Computed values

Compound; Case; Functional; Remark; Harmonic wavenumber [cm⁻¹]; Harmonic wavenumber with deuterium substituted for hydrogen [cm⁻¹]
(101)-oriented alpha-cristobalite SiO₂ with 4.9 Q3 Si-OH surface sites per nm²; "band of the O-H stretch of hydrogen-bonded OH bonded to Si (the higher in wavenumber of 2 such; one mode per cell) at the reacting site after the step Ru(chd)(CO)3 → Ru(chd)(CO)2* + CO (chd = 1,3-cyclohexadiene), supercell cross-section 1.6 nm²"; r²SCAN+rVV10; "such values missed their lab check in r2SCAN+rVV10; the product may have lower forms"; 3758; 2736